Q: What does AM05 give for Nb substituting for In in delafossite CuInO2 in R-3m (25% Nb) (remark: doubtful: the moment doesn't fit the electron count, so bands are partly filled on this k-mesh)?
A: The total magnetization of the cell is 1.345 Bohr magnetons and the largest single-site spin moment (m_max) is 1.010 Bohr magnetons.

Task: estimate the GGA-PBEsol result for the MgLa2Al(110) surface in P4/mmm, No. 123 (5.3 Å thick film).
Answer: D(E) averaged from about 0.2 eV below to about 0.2 eV above E_F 0.994 states/eV per atom

Task: estimate the GGA-PBEsol result for the Nb2MoZn(110) surface in P4/mmm, No. 123 (9.2 Å thick film).
Answer: electron work function 4.78 eV

Task: estimate the TASK result for the neutral O vacancy (V_O) (site 2 of 3) in potassium metatantalate (KTaO3) in Cmmm, No. 65 (40-atom host supercell) (remark: doubtful: the moment doesn't fit the electron count, so bands are partly filled on this k-mesh).
Answer: calculated largest spacing between adjacent energy levels near the Fermi level 2.333 eV and calculated gap between the highest occupied and lowest unoccupied levels 0.000 eV
Experimentally, KTaO3 (Pm-3m) has a band gap of 3.5 eV (n-type).

Q: What does OFR2 give for the neutral Ga vacancy (V_Ga) (next to 4 As) in Ga2Al3PAs4 in Imm2, No. 44 (relative to the pure elements, supercell of 30 atoms) (remark: doubtful: it includes the strain energy of another functional's geometry)?
A: The formation energy is 3.97 eV.

Task: estimate the r2SCAN meta-GGA result for a neutral Nb antisite on the W site (Nb_W) in Nb5WC3 in P3m1, No. 156 (36-atom host supercell).
Answer: D(E) averaged from about 0.4 eV below to about 0.4 eV above E_F 0.394 states/eV per atom

Task: estimate the r2SCAN meta-GGA result for a neutral In antisite on the Zn site (In_Zn) in CaZnIn in Pnma, No. 62 (24-atom host supercell).
Answer: mean outward NN displacement Δr around the defect 0.060 Å and largest displacement of a host atom 0.123 Å

Task: estimate the r²SCAN+SOC result for a neutral Pt vacancy (next to 2 Ga, 8 Pt and 2 Y) in YPt6Ga in P4/mmm (32-atom cell).
Answer: D(E) averaged from about 0.4 eV below to about 0.4 eV above E_F 0.560 states/eV per atom

Q: What does HSE06 hybrid DFT give for the SrAuP(11-20) surface in P-6m2, No. 187 (8.6 Å thick film)?
A: The calculated VBM–CBM gap is 0.79 eV.

Q: What does OFR2 give for Zn substituting for Al (Zn_Al) in TiRhCuAl in F-43m, No. 216 (substitution level 1/8) (remark: doubtful: it includes the strain energy of another functional's geometry)?
A: The substitutional energy is 0.90 eV.

Task: estimate the WC result for Ag substituting for Cu in Na5CuO2S in P4/mmm (1 in 4) (remark: doubtful: it includes the strain energy of another functional's geometry).
Answer: substitutional energy 0.66 eV

Q: What does AM05 give for Br substituting for Se (Br_Se) in Cu2CdSnS2Se2 in C2, No. 5 (substitution level 1/8) (remark: doubtful: it includes the strain energy of another functional's geometry)?
A: The substitutional energy is 0.44 eV.

Task: estimate the r²SCAN+rVV10 result for an isolated sheet of Cu2MoSe4 in I-42m, No. 121 (2L).
Answer: directional harmonic mean hole mass ⟨1/m_h*⟩⁻¹ 0.525 m0

Q: What does r2SCAN meta-GGA give for a neutral Sb antisite on the Pd site (Sb_Pd) (12-fold site) in Pd6SnSb2 in P-62m, No. 189 (27-atom host supercell)?
A: The mean outward NN displacement Δr around the defect is 0.081 Å and the largest displacement of a host atom is 0.346 Å.

Q: What does PBEsol+DMFT give for the orthorhombic Ti3Sn(010) surface (15.6 Å thick film)?
A: The max. long-lived d moment (PM state) is 0.494 Bohr magnetons, the largest instantaneous d-shell magnetic moment is 1.756 Bohr magnetons and the mass enhancement m*/m is 1.351.

Q: What does r2SCAN meta-GGA give for a slab cut parallel to the (0001) plane of TaNb2Co9 (thickness ≈ 12 Å, indices referred to the ordered cell, Al substituted for the outermost Co)?
A: The D(E) averaged from about 0.2 eV below to about 0.2 eV above E_F is 0.579 states/eV per atom, the DOS spin polarization near E_F is -31.84 % and the largest single-site spin moment (m_max) is 0.648 Bohr magnetons.

Task: estimate the HISS result for the (001) surface of NbPt2Pd6 in C2/m (17.7 Å film).
Answer: calculated VBM–CBM gap 0.00 eV

Q: What does SOGGA give for a (001) slab of lapieite (CuNiSbS3) (12.1 Å thick film)?
A: The IP is 4.92 eV.

Task: estimate the HSE06 hybrid DFT result for a (110) slab of yttrium monoaluminate (YAlO3) in Pmc2_1, No. 26 (11.8 Å thick film).
Answer: calculated minimum direct band gap 5.372 eV

Q: What does HSE06 hybrid DFT give for an isolated sheet of GST-124 (GeSb2Te4) in R3m, No. 160 (2L) (remark: doubtful: the gap is so narrow that the bands may be crossed or inverted)?
A: The calculated minimum direct band gap is 0.152 eV.

Task: estimate the r²SCAN+rVV10 result for the Ni3Fe(100) surface in P4/nmm, No. 129 (3.7 Å thick film).
Answer: magnetization M 1.38 μB per atom

Q: What does GGA-PBEsol give for the MgSc4PdCu2(11-20) surface in R-3m, No. 166 (11.7 Å thick film)?
A: The calculated VBM–CBM gap is 0.00 eV.

Q: What does SOGGA give for Li3PTe2Se2 in Pc, No. 7?
A: The heat of formation is -0.54 eV/atom.

Task: estimate the r2SCAN meta-GGA result for the Y3RhAl3Sn2(10-10) surface in P-62m, No. 189 (18.6 Å thick film).
Answer: electron work function 3.44 eV